Computed values

Compound	Symmetry	Theory	Result
orthorhombic Pt₃Ga₂Bi	Cmcm	r²SCAN	Im ε_inter at ħω = 0.5 eV 127; Im ε_inter at ħω = 0.75 eV 73; Im ε_inter at ħω = 1 eV 44; Im ε_inter at ħω = 1.25 eV 32; Im ε_inter at ħω = 1.5 eV 21; Im ε_inter at ħω = 2 eV 15
tetragonal SrCa₂Pt₂	P4/mbm	r²SCAN	Im ε_inter at ħω = 3 eV 8.0; Im ε_inter at ħω = 5 eV 5.3
rhombohedral IrPtCu₂	R3̄m	r²SCAN	Im ε_inter at ħω = 0.5 eV 78; Im ε_inter at ħω = 0.75 eV 56; Im ε_inter at ħω = 1 eV 43; Im ε_inter at ħω = 1.25 eV 32; Im ε_inter at ħω = 1.5 eV 28; Im ε_inter at ħω = 2 eV 19
NbRh3Ga2	P4/mmm	r²SCAN	Im ε_inter at ħω = 0.5 eV 18; Im ε_inter at ħω = 0.75 eV 21; Im ε_inter at ħω = 1 eV 25; Im ε_inter at ħω = 1.25 eV 28; Im ε_inter at ħω = 1.5 eV 27; Im ε_inter at ħω = 2 eV 25
orthorhombic Sc₅Nb	Cmmm	r²SCAN	Im ε_inter at ħω = 0.5 eV 73; Im ε_inter at ħω = 0.75 eV 58; Im ε_inter at ħω = 1 eV 45; Im ε_inter at ħω = 1.25 eV 32; Im ε_inter at ħω = 1.5 eV 25; Im ε_inter at ħω = 2 eV 15
tetragonal BaRuIrGe₂	I4̄m2	r²SCAN	Im ε_inter at ħω = 3 eV 11; Im ε_inter at ħω = 5 eV 5.6
cubic MgNiCuIn	F4̄3m	r²SCAN	Im ε_inter at ħω = 0.5 eV 27; Im ε_inter at ħω = 0.75 eV 7.3; Im ε_inter at ħω = 1 eV 4.0; Im ε_inter at ħω = 1.25 eV 3.8; Im ε_inter at ħω = 1.5 eV 6.2; Im ε_inter at ħω = 2 eV 8.7
tetragonal Fe₄Pt₅Zn	P4/mmm	r²SCAN	Im ε_inter at ħω = 3 eV 16; Im ε_inter at ħω = 5 eV 6.5